{"formula": "Li2HfF6", "sg": "P-31m", "case": "at 300 K", "xc": "r2SCAN meta-GGA", "phonon thermal conductivity in the a direction inside one 100 nm grain [W/(m K)]": 2.6, "lattice thermal conductivity along the b axis within a single 100 nm grain [W/(m K)]": 2.6, "c-axis lattice thermal conductivity of a single 100 nm grain [W/(m K)]": 3.2}